When the recoil ejection of Mo from the surface of initially bare Mo(110), then modified (added H: 7.2 per nm²) (kick along the outward normal to the Mo atom, which has 10 Mo-Mo and 2 Mo-H bonds to the surface and lies 1.11 Å below the highest atom, 0.84 nm² cell at 0 K) is calculated with r2SCAN molecular dynamics (remark: this method missed its lab check on differences between elements' cohesive energies; it passes close to another atom), the threshold recoil energy is 7.92 eV and the ratio of the threshold recoil energy to the frozen-atom removal energy is 1.04.

When the recoil ejection of Si from the surface of silicon (100)-(2×1) whose dimers each carry one OH and one hydrogen, with all OH on one side of the row (out-of-plane outward kick to Si, surface bonds 4 Si-Si, 3.26 Å below the highest atom, 1.18 nm² cell, T 0 K) is calculated with r2SCAN molecular dynamics (remark: this method missed its lab check on differences between elements' cohesive energies; it probably has to squeeze past another atom; a weaker kick sends it skimming sideways, and might free it in the end), the threshold recoil energy is 13.5 eV and the ratio of the threshold recoil energy to the frozen-atom removal energy is 1.50.

When the recoil ejection of Cl from the surface of initially bare cubic TaN(100), then modified (N replaced by 3 Cl: 1.3 per nm²) (kick along the outward normal to the Cl atom, which has 1 Cl-Ta bond to the surface and is outermost, 0.77 nm² cell at 0 K) is calculated with r2SCAN molecular dynamics (remark: not checked against measurements; the fragment may still share charge with the slab where its flight was stopped; r2SCAN probably overstates the slab's magnetism), the threshold recoil energy is 4.51 eV and the ratio of the threshold recoil energy to the frozen-atom removal energy is 0.99.

We ran r2SCAN molecular dynamics on the recoil ejection of Br from the surface of initially bare amorphous HfO₂, then with 7.5 HBr per nm² added (kick along the outward normal to the Br atom, which has no covalent bonds to the surface and lies 2.23 Å below the highest atom, 1.19 nm² cell at 0 K) (remark: not checked against measurements; it's an ion on the surface but leaves neutral, so this includes moving an electron; a learned potential made the glass) and found that its threshold recoil energy is 5.16 eV and its ratio of the threshold recoil energy to the frozen-atom removal energy is 1.02.

When the recoil ejection of AlF2 from the surface of rearranged form of amorphous Al2O3 with F, then modified (O replaced by 2 F: 0.9 per nm²) (T = 0 K, supercell area 1.11 nm², outward normal recoil of the whole AlF₂ species, with its Al atom 1.32 Å deeper than the topmost atom and 2 Al–O bonds to the surface) is calculated with r2SCAN molecular dynamics (remark: not checked against measurements; a learned potential made the glass; the threshold for a recoil of one of its atoms alone could be quite different), the threshold recoil energy is 15.2 eV and the ratio of the threshold recoil energy to the frozen-atom removal energy is 1.97.

We ran r2SCAN molecular dynamics on the recoil ejection of GeCl from the surface of Si0.5Ge0.5(100)-(2×1), with one Cl on each dimer atom (kick 50° from the outward normal at a random open azimuth to the group GeCl as a whole, which has 2 Ge-Ge and 1 Ge-Si bonds to the surface and whose Ge lies 2.05 Å below the highest atom, 1.22 nm² cell at 0 K) (remark: not checked against measurements; it passes close to another atom; a weaker kick sends it skimming sideways, and might free it in the end; the threshold for a recoil of one of its atoms alone could be quite different) and found that its threshold recoil energy is 7.90 eV and its ratio of the threshold recoil energy to the frozen-atom removal energy is 1.56.

We ran r2SCAN molecular dynamics on the recoil ejection of Al(OH) from the surface of mixed OH/H₂O-terminated AlN(0001), 3:1 OH:H₂O over the top Al atoms (T = 0 K, supercell area 1.00 nm², outward normal recoil of the whole Al(OH) species, with its Al atom 2.28 Å deeper than the topmost atom and 3 Al–N bonds to the surface) (remark: not checked against measurements; may be off, as the trajectory didn't conserve energy well; the threshold for a recoil of one of its atoms alone could be quite different) and found that its threshold recoil energy is 12.3 eV and its ratio of the threshold recoil energy to the frozen-atom removal energy is 1.25.

When the recoil ejection of Cl from the surface of initially clean W(110) surface with Cl at a coverage of 14.2 × 10¹⁴ cm⁻² (outward normal impulse on an outermost chlorine atom bound to 1 surface tungsten atom, 0.85 nm² simulation cell at 0 K) is calculated with r2SCAN molecular dynamics (remark: this method missed its lab check on differences between elements' cohesive energies), the threshold recoil energy is 4.52 eV and the ratio of the threshold recoil energy to the frozen-atom removal energy is 1.13.